Calculated properties

Within r2SCAN+rVV10, C₁₂H₂₁ClN₂O [#2] is found to have a hole eff. mass (15° from ab-plane normal) of 21 m_0 and a m_h* at 3° from [11̄0] of 28 m_0.